Relaxed structures from a DFT study of these cases:
- a 2-atom Re cluster on monolayer MoS2
- a single Re adatom on monolayer MoS2
- a 3-atom Re cluster on monolayer MoS2
- a 4-atom Re cluster on monolayer MoS2
- a 5-atom Re cluster on monolayer MoS2
- a 6-atom Re cluster on monolayer MoS2

They can include metastable forms and reference structures, such as a clean host or a free molecule. Learned potentials proposed many of the starting structures, and made any amorphous part.

A slab (Mo16ReS32, net moment 3 μB), relaxed in r2SCAN+rVV10:
49
Lattice="12.6896 0 0 6.3448 10.9895 0 0 0 21.6" pbc="T T F"
S 1.584 0.91 1.994
S 4.76 0.917 1.998
S 7.929 0.917 1.998
S 11.106 0.91 1.994
S 3.179 3.66 1.99
S 6.345 3.661 1.998
S 9.511 3.66 1.991
S 12.689 3.654 1.999
S 4.762 6.416 1.994
S 7.927 6.416 1.994
S 11.095 6.415 1.999
S 14.284 6.415 1.999
S 6.345 9.158 2.002
S 9.511 9.159 1.994
S 12.69 9.165 1.99
S 15.868 9.159 1.994
Mo 3.172 0 3.549
Mo 9.518 -0.001 3.549
Mo 6.345 5.496 3.549
Mo 12.69 5.495 3.496
Mo 0 0.001 3.555
Mo 6.345 0 3.557
Mo 1.602 2.746 3.551
Mo 4.759 2.747 3.557
Mo 7.931 2.747 3.557
Mo 11.087 2.746 3.551
Mo 3.182 5.481 3.551
Mo 9.508 5.482 3.551
Mo 4.758 8.242 3.555
Mo 7.932 8.241 3.555
Mo 11.11 8.257 3.551
Mo 14.269 8.257 3.551
S 1.592 0.911 5.107
S 4.757 0.915 5.108
S 7.933 0.915 5.108
S 11.097 0.911 5.107
S 3.171 3.664 5.113
S 6.345 3.665 5.108
S 9.518 3.664 5.113
S 4.766 6.407 5.107
S 7.924 6.407 5.107
S 6.345 9.158 5.11
S 9.517 9.165 5.107
S 12.69 9.156 5.113
S 15.863 9.166 5.107
S 12.69 3.619 5.176
S 11.065 6.433 5.176
S 14.314 6.432 5.176
Re 12.689 5.495 6.351

A slab (Mo16ReS32, net moment 3 μB), relaxed in PBEsol:
49
Lattice="12.5632 0 0 6.2816 10.8801 0 0 0 21.3849" pbc="T T F"
S 3.148 3.623 1.949
S 9.415 3.623 1.949
S 12.563 9.075 1.949
S 1.567 0.903 1.953
S 4.714 0.908 1.958
S 7.85 0.908 1.958
S 10.996 0.903 1.953
S 6.282 3.624 1.958
S 12.563 3.629 1.972
S 10.994 6.346 1.972
S 14.132 6.346 1.972
S 4.712 6.351 1.953
S 7.851 6.351 1.953
S 6.282 9.067 1.96
S 9.418 9.066 1.953
S 15.709 9.066 1.953
Mo 0 0.002 3.516
Mo 3.14 0 3.509
Mo 6.282 -0.001 3.521
Mo 9.423 0 3.509
Mo 1.59 2.722 3.514
Mo 4.711 2.72 3.521
Mo 7.853 2.72 3.521
Mo 10.974 2.722 3.514
Mo 3.149 5.423 3.514
Mo 6.282 5.441 3.509
Mo 9.414 5.423 3.514
Mo 12.563 5.44 3.494
Mo 4.71 8.159 3.516
Mo 7.853 8.159 3.516
Mo 11.004 8.176 3.514
Mo 14.123 8.176 3.514
S 1.578 0.901 5.071
S 4.708 0.905 5.073
S 7.855 0.905 5.073
S 10.986 0.901 5.071
S 3.138 3.628 5.083
S 6.282 3.63 5.073
S 9.425 3.628 5.083
S 4.72 6.343 5.071
S 7.843 6.343 5.071
S 6.282 9.067 5.073
S 9.421 9.076 5.071
S 12.563 9.064 5.083
S 15.705 9.076 5.071
S 12.563 3.562 5.153
S 10.937 6.379 5.153
S 14.189 6.379 5.153
Re 12.563 5.44 6.306

A slab (Mo16ReS32, net moment 3 μB), relaxed in rev-vdW-DF2:
49
Lattice="12.6803 0 0 6.3402 10.9815 0 0 0 21.5842" pbc="T T F"
S 1.582 0.912 1.977
S 4.757 0.916 1.98
S 7.923 0.916 1.98
S 11.099 0.912 1.977
S 3.177 3.657 1.972
S 6.34 3.658 1.98
S 9.504 3.657 1.972
S 12.68 3.661 1.995
S 4.756 6.411 1.977
S 7.924 6.411 1.977
S 11.096 6.406 1.995
S 14.265 6.406 1.995
S 9.506 9.15 1.977
S 6.34 9.151 1.984
S 12.68 9.159 1.972
S 15.855 9.15 1.977
Mo 0 0.002 3.549
Mo 3.169 0 3.542
Mo 9.511 0 3.542
Mo 1.605 2.747 3.547
Mo 11.075 2.747 3.547
Mo 3.179 5.473 3.547
Mo 6.34 5.492 3.542
Mo 9.501 5.473 3.547
Mo 12.68 5.491 3.523
Mo 4.754 8.235 3.55
Mo 7.927 8.235 3.549
Mo 11.107 8.253 3.547
Mo 14.254 8.253 3.547
Mo 6.34 0 3.552
Mo 4.755 2.745 3.552
Mo 7.925 2.745 3.552
S 1.593 0.909 5.113
S 4.753 0.914 5.114
S 7.927 0.914 5.115
S 11.088 0.91 5.113
S 3.17 3.66 5.124
S 6.34 3.663 5.114
S 9.51 3.66 5.124
S 4.764 6.402 5.114
S 7.917 6.402 5.113
S 6.34 9.151 5.116
S 9.509 9.161 5.113
S 12.68 9.152 5.124
S 15.851 9.161 5.113
S 12.68 3.597 5.199
S 11.04 6.438 5.199
S 14.32 6.438 5.199
Re 12.68 5.491 6.361

A slab (Mo16Re2S32, net moment 2 μB), relaxed in r2SCAN+rVV10:
50
Lattice="12.6896 0 0 6.3448 10.9895 0 0 0 21.6" pbc="T T F"
S 4.747 6.365 1.879
S 7.944 6.364 1.878
S 11.107 6.403 1.94
S 14.274 6.402 1.941
S 6.345 9.154 1.893
S 9.566 9.213 1.898
S 12.689 9.181 1.932
S 15.814 9.213 1.897
S 1.567 0.89 1.994
S 4.758 0.934 1.964
S 7.931 0.935 1.964
S 11.122 0.89 1.994
S 9.531 3.65 1.966
S 3.158 3.651 1.967
S 6.345 3.656 1.961
S 12.69 3.652 1.954
Mo 7.962 8.217 3.377
Mo 17.419 8.219 3.378
Mo 6.345 0.009 3.511
Mo 4.755 2.756 3.522
Mo 7.935 2.755 3.522
Mo 11.132 2.751 3.525
Mo 14.248 2.752 3.526
Mo 3.178 5.5 3.494
Mo 6.346 5.52 3.47
Mo 9.512 5.499 3.493
Mo 12.69 5.491 3.507
Mo 11.11 8.251 3.478
Mo 14.27 8.251 3.478
Mo 6.344 10.897 3.526
Mo 9.528 10.984 3.529
Mo 15.851 10.984 3.528
S 11.099 6.424 5.044
S 14.28 6.424 5.044
S 4.805 6.507 5.048
S 7.887 6.504 5.047
S 9.479 9.132 5.014
S 15.898 9.133 5.014
S 12.69 9.153 5.05
S 1.571 0.884 5.112
S 4.77 0.922 5.075
S 7.92 0.922 5.075
S 11.118 0.883 5.115
S 3.169 3.684 5.068
S 6.345 3.704 5.057
S 9.521 3.683 5.067
S 12.69 3.674 5.093
Re 6.347 8.651 5.462
Re 6.342 10.743 6.394
S 6.339 9.069 7.852

A slab (Mo16Re2S32, net moment 2 μB), relaxed in r2SCAN+rVV10:
50
Lattice="12.6896 0 0 6.3448 10.9895 0 0 0 21.6" pbc="T T F"
S 1.592 0.913 1.986
S 4.759 0.913 1.991
S 7.925 0.913 1.985
S 11.104 0.93 2.023
S 3.17 3.665 1.991
S 6.347 3.666 1.991
S 9.53 3.656 2.023
S 12.677 3.656 2.023
S 4.759 6.411 1.996
S 7.93 6.408 1.991
S 11.103 6.417 1.985
S 14.277 6.408 1.991
S 6.342 9.159 1.991
S 9.52 9.159 1.991
S 12.687 9.159 1.991
S 15.865 9.158 1.991
Mo 0.024 0.009 3.547
Mo 9.494 0.009 3.545
Mo 1.59 2.722 3.546
Mo 4.759 2.746 3.542
Mo 7.927 2.722 3.546
Mo 6.348 5.493 3.549
Mo 9.537 5.511 3.546
Mo 12.67 5.511 3.546
Mo 15.859 5.493 3.549
Mo 7.933 8.243 3.542
Mo 14.274 8.243 3.542
Mo 17.448 8.245 3.549
Mo 3.173 0 3.552
Mo 6.344 0 3.552
Mo 11.103 2.748 3.58
Mo 11.103 8.243 3.552
S 1.589 0.914 5.119
S 4.759 0.918 5.103
S 7.929 0.914 5.119
S 3.178 3.657 5.099
S 6.339 3.656 5.099
S 4.759 6.411 5.102
S 7.934 6.419 5.099
S 11.104 6.413 5.119
S 14.273 6.419 5.099
S 6.353 9.156 5.099
S 9.516 9.157 5.103
S 12.691 9.157 5.103
S 15.854 9.157 5.099
S 11.103 0.868 5.19
S 9.476 3.687 5.19
S 12.731 3.688 5.19
Re 11.103 2.748 6.528
Re 11.102 2.749 8.706

A slab (Mo16Re2S32, net moment 2 μB), relaxed in r2SCAN+rVV10:
50
Lattice="12.6896 0 0 6.3448 10.9895 0 0 0 21.6" pbc="T T F"
S 7.887 0.927 1.881
S 11.101 0.917 1.893
S 9.482 3.697 1.878
S 12.761 3.678 1.897
S 11.097 6.417 1.94
S 14.295 6.4 1.932
S 15.885 9.089 1.9
S 12.683 9.16 1.941
S 1.555 0.912 1.992
S 4.742 0.91 1.966
S 3.188 3.654 1.963
S 6.338 3.667 1.961
S 4.774 6.402 1.964
S 7.927 6.428 1.966
S 6.331 9.187 1.994
S 9.508 9.162 1.953
Mo 11.096 2.786 3.377
Mo 15.829 10.977 3.381
Mo 6.352 0.002 3.494
Mo 12.611 0.046 3.526
Mo 4.763 2.74 3.522
Mo 7.952 2.735 3.47
Mo 14.277 2.759 3.528
Mo 3.18 5.49 3.511
Mo 6.353 5.494 3.522
Mo 9.519 5.487 3.494
Mo 12.699 5.496 3.478
Mo 11.1 8.244 3.506
Mo 14.28 8.232 3.479
Mo 17.438 8.235 3.529
Mo 7.948 8.265 3.525
Mo 9.507 10.963 3.524
S 8.035 0.907 5.049
S 9.575 3.578 5.047
S 12.648 3.643 5.013
S 11.112 6.4 5.044
S 12.702 9.155 5.044
S 15.859 9.201 5.015
S 1.551 0.918 5.108
S 4.773 0.902 5.067
S 6.379 3.643 5.057
S 3.183 3.669 5.074
S 4.758 6.398 5.075
S 7.949 6.405 5.068
S 14.27 6.412 5.051
S 6.325 9.184 5.117
S 9.526 9.152 5.092
Re 10.671 1.174 5.465
Re 12.481 0.124 6.393
S 11.035 0.974 7.854

A slab (Mo16Re2S32), relaxed in r2SCAN+rVV10:
50
Lattice="12.6896 0 0 6.3448 10.9895 0 0 0 21.6" pbc="T T F"
S 3.164 3.672 1.949
S 12.698 3.672 1.949
S 1.586 0.891 1.968
S 4.764 0.88 1.978
S 11.098 0.881 1.978
S 6.353 3.658 2.022
S 9.509 3.658 2.022
S 4.76 6.416 1.994
S 7.931 6.402 2.028
S 11.102 6.416 1.994
S 14.276 6.43 1.988
S 6.349 9.134 2.001
S 9.512 9.134 2.001
S 12.693 9.176 2.013
S 15.858 9.176 2.013
S 7.931 0.966 2.062
Mo 1.586 2.742 3.504
Mo 4.716 2.717 3.496
Mo 11.146 2.717 3.497
Mo 12.695 5.494 3.535
Mo 15.857 5.494 3.535
Mo 6.348 10.976 3.539
Mo 9.515 10.976 3.539
Mo 6.335 0.012 3.577
Mo 9.527 0.013 3.577
Mo 7.931 2.798 3.615
Mo 6.322 5.497 3.568
Mo 9.541 5.497 3.569
Mo 7.931 8.24 3.577
Mo 11.109 8.243 3.561
Mo 17.443 8.242 3.561
Mo 14.276 8.251 3.562
S 1.586 0.92 5.078
S 4.728 0.919 5.102
S 11.134 0.919 5.102
S 3.147 3.65 5.07
S 12.715 3.65 5.07
S 4.732 6.418 5.117
S 11.13 6.418 5.117
S 14.276 6.402 5.097
S 6.337 9.164 5.119
S 9.525 9.164 5.119
S 12.691 9.162 5.123
S 15.861 9.162 5.122
S 7.931 0.943 5.168
S 6.19 3.668 5.161
S 9.672 3.668 5.164
S 7.932 6.399 5.158
Re 7.929 3.66 6.656
Re 7.928 5.667 7.364

A slab (Mo16Re2S32), relaxed in r2SCAN+rVV10:
50
Lattice="12.6896 0 0 6.3448 10.9895 0 0 0 21.6" pbc="T T F"
S 1.599 0.922 1.987
S 4.758 0.913 1.984
S 7.919 0.923 1.986
S 11.104 0.954 2.027
S 3.17 3.655 1.993
S 6.347 3.655 1.993
S 4.759 6.406 1.984
S 7.933 6.403 1.987
S 11.103 6.393 2.01
S 14.274 6.402 1.986
S 9.523 9.149 1.986
S 12.683 9.149 1.985
S 6.347 9.155 1.974
S 15.86 9.154 1.973
S 9.519 3.648 2.053
S 12.687 3.648 2.054
Mo 4.759 2.744 3.547
Mo 3.175 5.494 3.545
Mo 6.342 5.494 3.545
Mo 4.759 8.244 3.534
Mo 7.928 8.239 3.537
Mo 11.103 8.236 3.55
Mo 14.279 8.239 3.536
Mo 6.37 10.985 3.524
Mo 9.523 10.983 3.542
Mo 12.684 10.983 3.541
Mo 15.836 10.985 3.523
Mo 1.617 2.739 3.57
Mo 7.9 2.739 3.57
Mo 11.103 2.766 3.616
Mo 9.491 5.501 3.569
Mo 12.716 5.501 3.569
S 1.6 0.894 5.11
S 4.759 0.905 5.1
S 7.918 0.893 5.109
S 11.102 0.864 5.114
S 3.201 3.669 5.114
S 6.317 3.669 5.114
S 4.759 6.418 5.095
S 7.907 6.431 5.11
S 11.104 6.414 5.121
S 14.301 6.432 5.11
S 6.345 9.158 5.09
S 9.515 9.153 5.096
S 12.692 9.153 5.096
S 15.861 9.159 5.09
S 9.395 3.728 5.204
S 12.813 3.731 5.206
Re 11.104 3.474 6.751
Re 11.113 1.43 7.331

A slab (Mo16Re2S32, net moment 2 μB), relaxed in r2SCAN+rVV10:
50
Lattice="12.6896 0 0 6.3448 10.9895 0 0 0 21.6" pbc="T T F"
S 1.585 0.917 1.988
S 4.759 0.933 1.971
S 7.933 0.915 1.987
S 11.104 0.913 1.999
S 3.172 3.672 1.99
S 6.345 3.673 1.99
S 9.518 3.655 1.983
S 12.691 3.654 1.984
S 4.759 6.417 1.995
S 7.923 6.43 1.999
S 11.103 6.42 2.017
S 14.283 6.429 1.998
S 6.351 9.159 2.005
S 9.516 9.155 2.012
S 12.689 9.155 2.013
S 15.855 9.159 2.005
Mo 3.192 0.02 3.526
Mo 6.326 0.02 3.526
Mo 1.588 2.747 3.544
Mo 7.93 2.747 3.541
Mo 11.104 2.749 3.549
Mo 4.758 2.756 3.546
Mo 9.494 5.478 3.548
Mo 12.712 5.478 3.548
Mo 11.103 8.259 3.547
Mo 0.003 0.002 3.554
Mo 9.514 0.002 3.554
Mo 6.343 5.5 3.553
Mo 15.863 5.5 3.552
Mo 4.758 8.244 3.555
Mo 7.93 8.236 3.581
Mo 14.277 8.236 3.58
S 1.6 0.916 5.098
S 4.759 0.927 5.108
S 7.918 0.918 5.097
S 11.104 0.92 5.107
S 9.508 3.649 5.107
S 12.698 3.65 5.108
S 3.174 3.665 5.101
S 6.344 3.663 5.101
S 11.103 6.304 5.137
S 4.758 6.41 5.111
S 7.928 6.397 5.121
S 14.279 6.397 5.121
S 6.331 9.164 5.115
S 15.875 9.164 5.115
S 9.479 9.174 5.186
S 12.729 9.174 5.187
Re 11.102 8.096 6.464
Re 11.095 6.092 7.54

A slab (Mo16Re2S32), relaxed in PBEsol:
50
Lattice="12.5632 0 0 6.2816 10.8801 0 0 0 21.3849" pbc="T T F"
S 1.57 0.876 1.94
S 4.714 0.865 1.947
S 10.99 0.865 1.947
S 3.128 3.637 1.912
S 12.575 3.637 1.912
S 4.702 6.362 1.946
S 11.002 6.362 1.946
S 14.134 6.371 1.95
S 7.852 0.952 2.022
S 6.283 3.616 1.968
S 9.421 3.617 1.968
S 7.852 6.355 1.979
S 6.292 9.04 1.978
S 9.412 9.04 1.978
S 12.566 9.088 1.98
S 15.701 9.088 1.98
Mo 6.274 0.014 3.549
Mo 9.43 0.014 3.549
Mo 1.57 2.713 3.472
Mo 4.666 2.691 3.463
Mo 11.038 2.691 3.464
Mo 6.257 5.444 3.509
Mo 9.447 5.444 3.509
Mo 12.569 5.44 3.497
Mo 15.699 5.44 3.497
Mo 11.001 8.159 3.531
Mo 14.134 8.17 3.53
Mo 17.267 8.159 3.53
Mo 6.285 10.866 3.516
Mo 9.419 10.866 3.516
Mo 7.852 2.769 3.561
Mo 7.852 8.151 3.567
S 3.116 3.616 5.039
S 12.588 3.616 5.039
S 1.57 0.915 5.057
S 4.684 0.917 5.075
S 11.02 0.917 5.075
S 7.852 0.953 5.139
S 6.132 3.639 5.101
S 9.572 3.64 5.101
S 4.692 6.347 5.079
S 7.852 6.292 5.107
S 11.013 6.347 5.079
S 14.134 6.337 5.065
S 6.267 9.07 5.099
S 9.437 9.07 5.099
S 12.566 9.07 5.097
S 15.701 9.07 5.096
Re 7.852 3.595 6.569
Re 7.852 5.594 7.281

A slab (Mo16Re2S32), relaxed in rev-vdW-DF2:
50
Lattice="12.6803 0 0 6.3402 10.9815 0 0 0 21.5842" pbc="T T F"
S 3.159 3.668 1.942
S 12.691 3.668 1.942
S 1.585 0.89 1.965
S 4.756 0.881 1.971
S 11.094 0.881 1.971
S 7.925 0.955 2.037
S 6.341 3.651 1.996
S 9.51 3.651 1.996
S 4.747 6.416 1.972
S 7.925 6.411 2.002
S 11.103 6.416 1.972
S 14.265 6.425 1.975
S 6.347 9.13 1.995
S 9.504 9.13 1.995
S 12.683 9.168 1.999
S 15.848 9.168 1.999
Mo 1.585 2.74 3.512
Mo 4.713 2.718 3.503
Mo 11.137 2.718 3.503
Mo 6.319 5.495 3.547
Mo 9.532 5.495 3.547
Mo 12.686 5.49 3.533
Mo 15.845 5.49 3.533
Mo 6.342 10.969 3.547
Mo 9.508 10.969 3.547
Mo 6.332 0.011 3.575
Mo 9.518 0.011 3.575
Mo 7.926 2.787 3.591
Mo 7.925 8.235 3.587
Mo 11.102 8.235 3.56
Mo 14.265 8.244 3.56
Mo 17.429 8.235 3.56
S 1.585 0.92 5.101
S 4.732 0.921 5.117
S 11.119 0.921 5.117
S 3.147 3.651 5.087
S 12.703 3.651 5.087
S 4.735 6.408 5.122
S 7.925 6.375 5.141
S 11.115 6.408 5.122
S 14.266 6.398 5.109
S 6.327 9.155 5.137
S 9.523 9.155 5.136
S 12.683 9.154 5.134
S 15.848 9.154 5.134
S 7.925 0.946 5.169
S 6.211 3.673 5.154
S 9.639 3.673 5.155
Re 7.925 3.708 6.682
Re 7.925 5.721 7.357

A slab (Mo16Re2S32, net moment 2 μB), relaxed in PBEsol:
50
Lattice="12.5632 0 0 6.2816 10.8801 0 0 0 21.3849" pbc="T T F"
S 1.576 0.903 1.948
S 7.846 0.903 1.948
S 10.993 6.354 1.948
S 4.711 0.903 1.955
S 10.993 0.922 1.984
S 3.139 3.629 1.953
S 6.283 3.629 1.953
S 9.435 3.619 1.984
S 12.55 3.619 1.984
S 4.711 6.347 1.958
S 7.851 6.345 1.953
S 14.135 6.345 1.953
S 6.279 9.067 1.953
S 9.425 9.068 1.955
S 12.56 9.068 1.955
S 15.706 9.067 1.953
Mo 0.022 0.008 3.511
Mo 3.141 0 3.518
Mo 6.281 0 3.518
Mo 9.401 0.008 3.511
Mo 1.575 2.697 3.511
Mo 4.711 2.718 3.507
Mo 7.848 2.697 3.511
Mo 10.993 2.72 3.546
Mo 6.284 5.438 3.513
Mo 15.701 5.438 3.513
Mo 9.44 5.455 3.511
Mo 12.545 5.455 3.51
Mo 7.853 8.161 3.507
Mo 10.993 8.16 3.518
Mo 14.132 8.161 3.507
Mo 17.274 8.164 3.513
S 1.57 0.907 5.086
S 4.711 0.909 5.072
S 7.853 0.907 5.086
S 3.147 3.621 5.067
S 6.275 3.621 5.067
S 4.711 6.347 5.069
S 10.993 6.346 5.086
S 7.854 6.355 5.067
S 14.131 6.355 5.067
S 6.29 9.064 5.067
S 9.42 9.066 5.072
S 12.565 9.066 5.072
S 15.696 9.065 5.067
S 10.992 0.855 5.151
S 9.377 3.653 5.151
S 12.609 3.653 5.151
Re 10.993 2.721 6.509
Re 10.994 2.724 8.663

A slab (Mo16Re2S32, net moment 2 μB), relaxed in rev-vdW-DF2:
50
Lattice="12.6803 0 0 6.3402 10.9815 0 0 0 21.5842" pbc="T T F"
S 1.592 0.912 1.971
S 4.755 0.91 1.977
S 7.919 0.913 1.971
S 11.095 0.929 2.009
S 3.167 3.662 1.976
S 6.344 3.662 1.977
S 9.521 3.653 2.009
S 12.669 3.654 2.009
S 4.755 6.406 1.982
S 7.925 6.402 1.976
S 11.096 6.413 1.971
S 14.265 6.403 1.977
S 6.337 9.153 1.976
S 9.514 9.154 1.977
S 12.677 9.153 1.977
S 15.853 9.153 1.977
Mo 0.023 0.008 3.544
Mo 6.34 0 3.549
Mo 9.488 0.008 3.544
Mo 1.59 2.722 3.544
Mo 4.755 2.743 3.537
Mo 7.92 2.722 3.546
Mo 6.343 5.489 3.547
Mo 9.528 5.507 3.544
Mo 12.662 5.506 3.544
Mo 15.847 5.489 3.546
Mo 7.927 8.237 3.538
Mo 11.095 8.236 3.55
Mo 14.264 8.237 3.539
Mo 17.436 8.24 3.546
Mo 3.171 0 3.551
Mo 11.095 2.746 3.577
S 1.587 0.914 5.129
S 4.756 0.918 5.113
S 7.923 0.913 5.129
S 3.178 3.654 5.109
S 6.332 3.654 5.109
S 4.755 6.406 5.111
S 7.928 6.416 5.109
S 11.095 6.408 5.128
S 14.263 6.415 5.109
S 6.35 9.148 5.109
S 9.508 9.149 5.114
S 15.842 9.149 5.109
S 12.682 9.15 5.114
S 11.096 0.864 5.196
S 9.466 3.687 5.196
S 12.726 3.687 5.196
Re 11.096 2.747 6.571
Re 11.098 2.751 8.733

A slab (Mo16Re3S32, net moment 1 μB), relaxed in r2SCAN+rVV10:
51
Lattice="12.6896 0 0 6.3448 10.9895 0 0 0 21.6" pbc="T T F"
S 1.55 0.922 1.959
S 4.798 0.922 1.961
S 7.934 0.89 2.011
S 11.099 0.89 2.009
S 9.517 3.646 1.987
S 3.173 3.674 1.966
S 6.361 3.659 1.971
S 12.673 3.66 1.971
S 4.752 6.422 1.979
S 7.939 6.403 2.003
S 11.096 6.403 2.004
S 14.282 6.422 1.979
S 6.354 9.148 2.029
S 9.518 9.15 2.03
S 12.679 9.148 2.031
S 15.861 9.148 2.018
Mo 3.174 0.079 3.503
Mo 7.93 2.736 3.544
Mo 11.105 2.735 3.544
Mo 4.765 2.756 3.517
Mo 14.269 2.755 3.517
Mo 6.319 5.494 3.526
Mo 9.517 5.486 3.55
Mo 12.715 5.495 3.526
Mo 15.861 5.496 3.54
Mo 0.015 0.004 3.568
Mo 6.329 0.003 3.572
Mo 4.763 8.212 3.561
Mo 7.931 8.215 3.557
Mo 11.102 8.214 3.558
Mo 14.27 8.211 3.562
Mo 15.861 10.975 3.572
S 7.927 0.918 5.115
S 11.109 0.917 5.114
S 1.589 0.961 5.09
S 4.756 0.961 5.093
S 9.518 3.64 5.091
S 3.172 3.661 5.074
S 6.337 3.662 5.082
S 12.7 3.662 5.082
S 4.757 6.389 5.112
S 14.276 6.389 5.114
S 15.862 9.134 5.115
S 7.918 6.351 5.163
S 11.117 6.35 5.162
S 6.364 9.145 5.189
S 12.672 9.142 5.192
S 9.518 9.452 5.244
Re 8.175 8.184 6.492
Re 10.858 8.183 6.492
Re 9.516 8.201 8.345

A slab (Mo16Re3S32, net moment 1 μB), relaxed in r2SCAN+rVV10:
51
Lattice="12.6896 0 0 6.3448 10.9895 0 0 0 21.6" pbc="T T F"
S 1.578 0.907 2.003
S 4.764 0.925 1.977
S 7.925 0.925 1.977
S 11.111 0.907 2.003
S 3.16 3.655 2.031
S 6.345 3.652 2.016
S 9.529 3.655 2.03
S 12.69 3.655 2.031
S 4.761 6.384 2.009
S 7.929 6.384 2.009
S 11.065 6.416 1.962
S 14.314 6.416 1.962
S 6.345 9.142 1.984
S 9.501 9.156 1.969
S 12.69 9.17 1.963
S 15.878 9.156 1.969
Mo 3.198 -0.001 3.527
Mo 6.345 0.002 3.538
Mo 9.492 -0.001 3.526
Mo 12.689 5.574 3.506
Mo 4.758 8.231 3.542
Mo 7.932 8.231 3.542
Mo 11.097 8.252 3.515
Mo 14.283 8.252 3.515
Mo 1.586 2.718 3.557
Mo 4.753 2.715 3.559
Mo 7.937 2.715 3.559
Mo 11.104 2.718 3.557
Mo 6.345 5.48 3.571
Mo 9.533 5.499 3.573
Mo 15.846 5.499 3.573
Mo 6.345 10.98 3.552
S 4.761 0.894 5.112
S 7.928 0.894 5.112
S 6.345 3.637 5.113
S 4.756 6.412 5.114
S 7.934 6.412 5.114
S 11.106 6.46 5.094
S 14.273 6.46 5.094
S 6.345 9.133 5.091
S 9.525 9.156 5.082
S 12.69 9.156 5.073
S 15.854 9.156 5.082
S 1.6 0.855 5.164
S 11.09 0.855 5.163
S 3.155 3.645 5.192
S 9.534 3.645 5.192
S 12.69 3.967 5.258
Re 11.347 2.688 6.487
Re 14.032 2.688 6.488
Re 12.689 2.702 8.342

A slab (Mo16Re3S32, net moment 1 μB), relaxed in r2SCAN+rVV10:
51
Lattice="12.6896 0 0 6.3448 10.9895 0 0 0 21.6" pbc="T T F"
S 11.079 0.802 1.791
S 12.791 3.74 1.808
S 1.611 0.925 1.91
S 9.496 3.691 1.923
S 4.772 6.395 1.948
S 14.285 6.428 1.931
S 6.367 9.147 1.924
S 15.845 9.123 1.918
S 4.765 0.944 1.982
S 7.906 0.955 1.958
S 3.216 3.659 1.958
S 6.395 3.654 2.024
S 7.96 6.39 2.017
S 11.048 6.43 2.013
S 9.526 9.186 1.961
S 12.675 9.177 1.968
Mo 11.18 2.7 3.204
Mo 12.694 0.037 3.431
Mo 15.828 10.97 3.443
Mo 3.164 0.026 3.52
Mo 6.345 0.016 3.527
Mo 14.264 2.747 3.458
Mo 6.327 5.505 3.533
Mo 12.679 5.519 3.472
Mo 15.856 5.498 3.501
Mo 14.27 8.244 3.5
Mo 17.446 8.245 3.484
Mo 7.948 8.285 3.504
Mo 11.09 8.29 3.538
Mo 8.034 2.729 3.574
Mo 4.773 2.752 3.551
Mo 9.536 5.42 3.595
S 1.544 0.949 5.042
S 11.014 0.991 4.971
S 12.507 3.678 4.971
S 14.264 6.407 5.045
S 6.326 9.224 5.019
S 15.864 9.163 5.031
S 4.755 0.922 5.091
S 7.981 0.912 5.083
S 3.128 3.665 5.055
S 6.397 3.667 5.135
S 4.728 6.432 5.063
S 7.837 6.484 5.097
S 9.506 9.202 5.088
S 12.704 9.175 5.082
S 11.117 6.419 5.162
Re 10.274 3.204 5.524
Re 8.528 4.69 6.406
Re 10.492 5.313 7.094
S 9.638 3.184 7.86

A slab (Mo16Re3S32, net moment 1 μB), relaxed in r2SCAN+rVV10:
51
Lattice="12.6896 0 0 6.3448 10.9895 0 0 0 21.6" pbc="T T F"
S 4.715 0.924 1.946
S 1.577 0.903 2.016
S 7.978 0.923 1.951
S 11.112 0.9 2.018
S 3.153 3.669 1.972
S 6.345 3.675 1.965
S 9.534 3.664 1.974
S 12.691 3.674 2.006
S 4.77 6.423 1.987
S 7.921 6.426 1.985
S 11.113 6.404 2.007
S 14.27 6.419 2.02
S 6.343 9.147 2.03
S 9.511 9.145 2.022
S 12.696 9.148 1.977
S 15.86 9.141 2.037
Mo 6.345 0.062 3.479
Mo 4.752 2.754 3.514
Mo 7.935 2.753 3.515
Mo 3.207 5.497 3.529
Mo 6.345 5.495 3.545
Mo 9.483 5.495 3.527
Mo 11.111 8.232 3.53
Mo 3.181 0.001 3.562
Mo 9.506 0.003 3.57
Mo 1.587 2.749 3.555
Mo 11.103 2.748 3.554
Mo 12.693 5.509 3.572
Mo 4.757 8.204 3.574
Mo 7.933 8.213 3.574
Mo 14.26 8.237 3.558
Mo 6.344 10.98 3.581
S 1.595 0.923 5.117
S 4.769 0.948 5.078
S 7.915 0.946 5.082
S 11.098 0.923 5.119
S 3.193 3.662 5.09
S 6.345 3.653 5.072
S 9.5 3.664 5.087
S 12.691 3.653 5.112
S 4.767 6.381 5.123
S 7.925 6.384 5.119
S 6.344 9.139 5.127
S 12.682 9.343 5.064
S 11.063 6.349 5.2
S 14.32 6.316 5.247
S 9.546 9.15 5.177
S 15.841 9.152 5.195
Re 11.445 8.167 6.534
Re 13.966 8.191 6.496
Re 12.674 7.26 8.274
